Within PET-OMat-S (machine-learned potential), YTh3P8 (space group Pm) (remark: doubtful: the cell and its end members may not have kept one structure) is found to have an energy of mixing ΔE_mix (reference states: ThP2 and YP2, both in space group Pnma) of 14.17 meV/atom.
Within PET-OMat-S (machine-learned potential), YThP4 (space group Pmn2_1) (remark: doubtful: the cell and its end members may not have kept one structure) is found to have an energy of mixing ΔE_mix (reference states: ThP2 and YP2, both in space group Pnma) of 26.06 meV/atom.
Y3ThP8 (space group Pm) was studied in DFT-PBEsol (remark: doubtful: the cell and its end members may not have kept one structure), where its energy of mixing ΔE_mix (reference states: ThP2 and YP2, both in space group Pnma) equals 28.96 meV/atom.